DFT results

YGaAlN$_3$ (Cm), Zn dopant on an Al site, 1 in 6 by DFT (PBE) (remark: doubtful: the moment doesn't fit the electron count, so bands are partly filled on this k-mesh) -> net spin moment of the cell 0.886 μB, largest spin moment on one atom 0.174 μB
Ba$_2$ZrTiO$_6$ (P4mm), N dopant on an O site (next to 1 Ti), 1 in 24 by r2SCAN meta-GGA -> net spin moment of the cell 1 μB, largest spin moment on one atom 0.580 μB
HfZr3O8 (Amm2), Ta substituting for Zr (site 1 of 2), 1 in 6 by DFT-LDA -> net spin moment of the cell 0.904 μB, largest spin moment on one atom 0.565 μB
TiO$_2$-B, N dopant on an O site (site 3 of 4), 3.12% N by DFT (PBE) -> net spin moment of the cell 1 μB, largest spin moment on one atom 0.522 μB
marcasite RuP$_2$, Co dopant on a Ru site, 1 in 8 by DFT (PBEsol) (remark: doubtful: the moment doesn't fit the electron count, so bands are partly filled on this k-mesh) -> net spin moment of the cell 0.845 μB, largest spin moment on one atom 0.521 μB
Al5P2As3 (R3m), neutral Al-on-P antisite (site 2 of 2), 70-atom cell by DFT (PBEsol) -> net spin moment of the cell 2 μB, largest spin moment on one atom 0.152 μB
ZnSiN$_2$ (R3m), neutral N-site vacancy (next to 1 Si), 28-atom cell by vdW-DF (remark: doubtful) -> net spin moment of the cell 1 μB
CsNiCl$_3$ (P6$_3$/mmc), Cu dopant on a Ni site, 25% Cu by DFT (PBEsol) (remark: doubtful) -> net spin moment of the cell 7 μB
Ni (Fm-3m), Co substituting for Ni, 1 in 27 by DFT (PBEsol) (remark: doubtful) -> net spin moment of the cell 18.39 μB
beta-Si$_3$N$_4$, C dopant on a N site (site 1 of 2), 1 in 16 by PBE+D3(BJ) -> net spin moment of the cell 1 μB, largest spin moment on one atom 0.697 μB
tetragonal SrTiO$_3$ (I4/mcm), neutral Sr-site vacancy, 30-atom cell by DFT-LDA (remark: doubtful) -> net spin moment of the cell 0.457 μB, largest spin moment on one atom 0.039 μB
half-Heusler TiCoSb, Pb dopant on a Sb site, 1 in 8 by DFT-LDA (remark: doubtful) -> net spin moment of the cell 0.293 μB, largest spin moment on one atom 0.053 μB
rutile NiF2 (P42/mnm), neutral H interstitial, 24-atom cell by PBEsol+U (remark: doubtful: the moment doesn't fit the electron count, so bands are partly filled on this k-mesh) -> net spin moment of the cell 0.536 μB, largest spin moment on one atom 1.762 μB
chalcopyrite AgGaTe$_2$, Sn dopant on a Ga site, 1 in 8 by DFT (PBEsol) (remark: doubtful) -> net spin moment of the cell 0.497 μB, largest spin moment on one atom 0.065 μB
cubic K2SiF6 (Fm-3m), neutral H interstitial, 36-atom cell by DFT (PBEsol) -> net spin moment of the cell 1 μB
Cu3In2AlO6 (C2/m), neutral Cu vacancy (4-fold site), 36-atom cell by DFT (PBE) -> net spin moment of the cell 1 μB, largest spin moment on one atom 0.155 μB